First-principles data

Task: estimate the r2SCAN + Kubo-Greenwood on PBEsol geometries result for random substitution of aluminum by rhodium in cubic aluminium (Al) in Fm-3m, cubic (defect-to-lattice-site ratio 2.9:100, frozen ions, orientationally averaged).
Answer: residual electrical resistivity 9.9 uOhm cm and specific residual resistivity of the defects ρ0/c 3.4 μΩ cm per % of sites

Q: What does r2SCAN + Kubo-Greenwood on PBEsol geometries give for random substitution of aluminum by iridium in cubic scandium trialuminide (Al3Sc) in Pm-3m, cubic (4% of Al sites, equivalent to 2.9 per 100 total lattice sites, no thermal vibrations, isotropic average)?
A: The residual electrical resistivity is 52.2 uOhm cm and the specific residual resistivity of the defects ρ0/c is 18 μΩ cm per % of sites.

Q: What does LDA + Kubo-Greenwood on PBEsol geometries give for random substitution of rhodium by platinum in cubic elemental rhodium (Rh) in Fm-3m, cubic (defect-to-lattice-site ratio 25.0:100, frozen ions, orientationally averaged) (remark: spin-orbit coupling, which is left out, would probably raise it)?
A: The residual electrical resistivity is 3.8 uOhm cm and the specific residual resistivity of the defects ρ0/c is 0.15 μΩ cm per % of sites.

Task: estimate the LDA + Kubo-Greenwood on PBEsol geometries result for random substitution of molybdenum by copper in cubic molybdenum (Mo) in Im-3m, cubic (defect-to-lattice-site ratio 3.0:100, frozen ions, orientationally averaged).
Answer: residual electrical resistivity 19.7 uOhm cm and specific residual resistivity of the defects ρ0/c 6.6 μΩ cm per % of sites

Q: What does PBEsol + Kubo-Greenwood give for random substitution of nickel by palladium in orthorhombic nickel monosilicide (NiSi) in Pnma, orthorhombic (6% of Ni sites, equivalent to 3.1 per 100 total lattice sites, no thermal vibrations, isotropic average) (remark: the extrapolation to zero broadening is over 20% unsure; may be somewhat high, as the method gives the perfect crystal a resistivity too)?
A: The residual electrical resistivity is 3.9 uOhm cm and the specific residual resistivity of the defects ρ0/c is 1.2 μΩ cm per % of sites.

Task: estimate the LDA + Kubo-Greenwood on PBEsol geometries result for randomly placed Ti atoms on Ta sites in Ta in Im-3m (12.0 per 100 lattice sites, atoms at rest, averaged over directions) (remark: spin-orbit coupling, which is left out, would probably raise it).
Answer: residual electrical resistivity 7.0 uOhm cm and specific residual resistivity of the defects ρ0/c 0.58 μΩ cm per % of sites